Calculated properties

We ran PET-OMAD-S (machine-learned potential) on SrIr2Si2 (space group I4/mmm) and found that its shear modulus (VRH average) is 85.89 GPa, its Young's modulus (Voigt–Reuss–Hill average) is 206.2 GPa, its elastic stiffness c11 is 261.4 GPa, its elastic stiffness c12 is 94.87 GPa, its elastic stiffness c13 is 62.47 GPa and its elastic stiffness c33 is 136.2 GPa.
We ran PBEsol on ordered In0.8Al0.2P0.2As0.8 (space group I-4m2, no. 119) and found that its frequency of the lowest Γ-point optical mode (negative values denote imaginary frequencies) is 44.16 cm-1, its lattice thermal conductivity (κxx + κyy + κzz)/3 at 300 K is 15.84 W m⁻¹ K⁻¹, its in-plane (⊥ c) lattice thermal conductivity at 300 K is 18.21 W m⁻¹ K⁻¹ and its direction-averaged lattice contribution to the thermal conductivity at 300 K with every element isotopically pure is 15.87 W m⁻¹ K⁻¹.
We ran HSE06 on InAuMg4 (space group I422, no. 97) and found that its atomic volume is 22.1 Å^3/atom.
When Hg6ZnS2Se5 (space group R3m) (+1.12% shear strain between [0001] and [1-100]) is calculated with Stillinger-Weber (force field) (remark: without LO-TO splitting), the highest phonon wavenumber at q = 0 (without LO–TO splitting) is 339 cm-1.
We ran PBEsol on PtNa2S2 (space group Immm, no. 71) and found that its D_calc is 5.144 g/cm^3, its average nearest-neighbor distance ⟨dNN⟩ is 2.594 angstrom, its a-axis lattice constant is 3.518 angstrom, its cell parameter along the b axis is 6.608 angstrom, its length of lattice vector c is 8.477 angstrom and its mean bond length between the Na site and its 17 nearest neighbours is 3.375 angstrom.
When L11 PtPd is calculated with PET-MAD-S 1.6 (machine-learned potential), the ΔHf is -0.07 eV/atom.
When ScCu2Si2 (space group Fmmm) is calculated with HSE06, the atomic volume is 14.7 Å^3/atom.
When NaHS (space group I4/m, no. 87) is calculated with HSE06, the calculated minimum direct band gap is 3.922 eV.